Simulation summary

TiAl<sub>2</sub>/AlN(000-1) interface
functional: r2SCAN with HSE06 band edges
remark: this method failed its lab check
Φ<sub>Bn</sub>: 1.74 eV
Φ<sub>Bp</sub>: 3.86 eV

WSi<sub>2</sub>/Si(100) interface, with Sc segregation
functional: r2SCAN with HSE06 band edges
remark: this method failed its lab check
Φ<sub>Bn</sub>: 0.46 eV
Φ<sub>Bp</sub>: 0.66 eV